crystal & system & method & result \\
\hline
aqueous [SnCl4(OH)2]²⁻ & octahedral, singlet & ωB97M-V/SMD//B3LYP-D4 with no outer waters & intrinsic atomic orbital charge on Sn 1.51 e; mean intrinsic atomic orbital charge per Cl ligand -0.59 e; mean intrinsic atomic orbital charge per hydroxide ligand -0.58 e; intrinsic atomic orbital charge on the most positive H 0.379 e \\
aqueous-phase [Sn(C₆H₅N₃)(OH)(H₂O)₂]+ & distorted seesaw, singlet, ligand bound by 1 ring N, protonated at ring N; ligand, in any protonation state: benzotriazole & ωB97M-V/SMD//B3LYP-D4 with no outer waters & intrinsic atomic orbital charge on Sn 1.14 e; intrinsic atomic orbital charge on the benzotriazole ligand 0.23 e; mean intrinsic atomic orbital charge per water ligand 0.11 e; intrinsic atomic orbital charge on the hydroxide ligand -0.60 e; intrinsic atomic orbital charge on the most positive H 0.433 e \\
water-solvated [Sn(OH)₄(H₂O)₂] complex & distorted octahedral, singlet & ωB97M-V/SMD//B3LYP-D4 with no outer waters & intrinsic atomic orbital charge on Sn 1.96 e; mean intrinsic atomic orbital charge per hydroxide ligand -0.58 e; mean intrinsic atomic orbital charge per water ligand 0.17 e; intrinsic atomic orbital charge on the most positive H 0.441 e \\
monoanion [SnCl(OH)₄(H₂O)]⁻ in water solution & octahedral, singlet & ωB97M-V/SMD//B3LYP-D4 with no outer waters & intrinsic atomic orbital charge on Sn 1.83 e; intrinsic atomic orbital charge on the Cl ligand -0.57 e; mean intrinsic atomic orbital charge per hydroxide ligand -0.60 e; intrinsic atomic orbital charge on the water ligand 0.14 e; intrinsic atomic orbital charge on the most positive H 0.431 e \\